First-principles data

With r2SCAN+U, we obtain for CuP2O6 (space group C2/c, monoclinic) a shortest P–O bond length of 1.49 angstrom and a shortest Cu–O bond length of 1.91 angstrom.
Calculations on Zr6CN (space group P-31c, trigonal) with DFT (r2SCAN) yield a shortest Zr–N bond length of 2.27 angstrom and a shortest Zr–C bond length of 2.30 angstrom.
With r2SCAN+U, we obtain for AgCo(SeO4)2 (space group C2/m, monoclinic) a shortest Se–O bond length of 1.63 angstrom, a shortest Co–O bond length of 2.00 angstrom and a shortest Ag–O bond length of 2.12 angstrom.
With DFT (r2SCAN), we obtain for HgPt2Se3 (space group P-3m1) a shortest Pt–Se bond length of 2.47 angstrom and a shortest Hg–Pt bond length of 2.85 angstrom.
With r2SCAN+rVV10, we obtain for C6H2Br2N2O (space group P212121) a shortest C–H bond length of 1.08 angstrom, a shortest C–N bond length of 1.32 angstrom, a shortest O–N bond length of 1.36 angstrom, a d_NN(C–C) of 1.37 angstrom and a shortest C–Br bond length of 1.87 angstrom.
With r2SCAN+rVV10, we obtain for Na2UPo3 (space group C2/m, monoclinic) a shortest U–Po bond length of 3.15 angstrom and a shortest Na–Po bond length of 3.20 angstrom.
Calculations on Y3PdIn3Ge2 (space group P-62m, hexagonal) with DFT (r2SCAN) yield a shortest Pd–In bond length of 2.80 angstrom, a shortest In–Ge bond length of 2.83 angstrom and a shortest Y–Pd bond length of 3.00 angstrom.
Calculations on BaSr2In (space group P4mm, tetragonal) with DFT (r2SCAN) yield a shortest Sr–In bond length of 3.48 angstrom, a shortest Ba–In bond length of 3.67 angstrom and a d_NN(Sr–Sr) of 4.15 angstrom.
Calculations on BaPdAuSn2 (space group P4/nmm, tetragonal) with DFT (r2SCAN) yield a shortest Pd–Sn bond length of 2.70 angstrom, a shortest Au–Sn bond length of 2.81 angstrom and a shortest Ba–Au bond length of 3.60 angstrom.
With r2SCAN+rVV10, we obtain for Cs2KPb2Cl7 (space group I4/mmm, tetragonal) a shortest Pb–Cl bond length of 2.80 angstrom, a shortest Cs–Cl bond length of 3.36 angstrom and a shortest K–Cl bond length of 3.78 angstrom.
Calculations on FeNi2Al4 (space group R-3m, rhombohedral) with DFT (r2SCAN) yield a shortest Ni–Al bond length of 2.42 angstrom and a shortest Fe–Al bond length of 2.51 angstrom.
With DFT (r2SCAN), we obtain for Li6NBr3 (space group P2_1/c, monoclinic) a shortest Li–N bond length of 1.91 angstrom and a shortest Li–Br bond length of 2.61 angstrom.
Calculations on BaAu2Ga5 (space group Immm, orthorhombic) with DFT (r2SCAN) yield a shortest Au–Ga bond length of 2.50 angstrom and a shortest Ba–Au bond length of 3.47 angstrom.
Calculations on ScAg2 (space group I4/mmm, tetragonal) with DFT (r2SCAN) yield a d_NN(Ag–Ag) of 2.91 angstrom and a shortest Sc–Ag bond length of 2.91 angstrom.
With DFT (r2SCAN), we obtain for Mn4GaSnC2 (space group P-6m2, hexagonal) a shortest Mn–C bond length of 2.00 angstrom, a shortest Mn–Ga bond length of 2.67 angstrom and a shortest Mn–Sn bond length of 2.91 angstrom.
With r2SCAN+rVV10, we obtain for K3NaSn3Se8 (space group P4/nbm, tetragonal) a shortest Sn–Se bond length of 2.50 angstrom, a shortest Na–Se bond length of 2.89 angstrom and a shortest K–Se bond length of 3.33 angstrom.
Calculations on LaNi3Zn2 (space group P6/mmm, hexagonal) with DFT (r2SCAN) yield a shortest Ni–Zn bond length of 2.45 angstrom and a shortest La–Zn bond length of 3.02 angstrom.
Calculations on Nb5Pd4Pt (space group P4/mmm, tetragonal) with DFT (r2SCAN) yield a d_NN(Nb–Nb) of 2.80 angstrom, a d_NN(Pd–Pd) of 2.80 angstrom and a d_NN(Pt–Pt) of 2.80 angstrom.
Calculations on C15H13MnNO5 (space group P-1, triclinic) with r2SCAN+rVV10 yield a shortest H–C bond length of 1.08 angstrom, a shortest C–O bond length of 1.26 angstrom, a shortest N–O bond length of 1.32 angstrom, a d_NN(C–C) of 1.38 angstrom and a shortest Mn–O bond length of 2.09 angstrom.
With r2SCAN+rVV10, we obtain for BaPdAs (space group P2_13, cubic) a shortest Pd–As bond length of 2.45 angstrom and a shortest Ba–As bond length of 3.32 angstrom.
Calculations on Rb2GaB5O10·4H2O (space group C222_1, orthorhombic) with DFT (r2SCAN) yield a shortest H–O bond length of 0.97 angstrom, a shortest B–O bond length of 1.35 angstrom, a shortest Ga–O bond length of 1.83 angstrom and a shortest Rb–O bond length of 2.91 angstrom.
Calculations on Ca2PuO4 (space group Pbam) with DFT (r2SCAN) yield a shortest Pu–O bond length of 2.18 angstrom and a shortest Ca–O bond length of 2.31 angstrom.
With r2SCAN+U, we obtain for Li2NiMn(PO4)2 (space group P2_1/m, monoclinic) a shortest P–O bond length of 1.52 angstrom, a shortest Ni–O bond length of 2.03 angstrom, a shortest Li–O bond length of 2.08 angstrom and a shortest Mn–O bond length of 2.12 angstrom.
With r2SCAN+rVV10, we obtain for FrLiI2 (space group P4/nmm, tetragonal) a shortest Li–I bond length of 2.70 angstrom and a shortest Fr–I bond length of 3.86 angstrom.
With r2SCAN+rVV10, we obtain for Cr4SnTe8 (space group R-3m, rhombohedral) a shortest Cr–Te bond length of 2.72 angstrom and a shortest Sn–Te bond length of 3.03 angstrom.
With DFT (r2SCAN), we obtain for La2YRh4As3 (space group P-4m2, tetragonal) a shortest Rh–As bond length of 2.45 angstrom, a shortest Y–Rh bond length of 2.78 angstrom and a shortest La–As bond length of 3.16 angstrom.
Calculations on Pb3SnCl8 (space group C2, monoclinic) with r2SCAN+rVV10 yield a shortest Sn–Cl bond length of 2.59 angstrom and a shortest Pb–Cl bond length of 2.72 angstrom.
With r2SCAN+rVV10, we obtain for Rb2PbSeS (space group P2_1/m, monoclinic) a shortest Pb–S bond length of 2.55 angstrom, a shortest Pb–Se bond length of 2.91 angstrom and a shortest Rb–S bond length of 3.21 angstrom.
Calculations on MgNi2O4 (space group Pmmn, orthorhombic) with r2SCAN+U yield a shortest Ni–O bond length of 1.82 angstrom and a shortest Mg–O bond length of 2.06 angstrom.
Calculations on RbLiPa2S5 (space group I4/mcm, tetragonal) with DFT (r2SCAN) yield a shortest Li–S bond length of 2.40 angstrom, a shortest Pa–S bond length of 2.72 angstrom and a shortest Rb–S bond length of 3.45 angstrom.
With DFT (r2SCAN), we obtain for Sc4As2PS (space group P2/m, monoclinic) a shortest Sc–P bond length of 2.65 angstrom, a shortest Sc–S bond length of 2.68 angstrom and a shortest Sc–As bond length of 2.69 angstrom.
With DFT (r2SCAN), we obtain for CuSnSeF (space group P4/nmm, tetragonal) a shortest Sn–F bond length of 2.48 angstrom and a shortest Cu–Se bond length of 2.51 angstrom.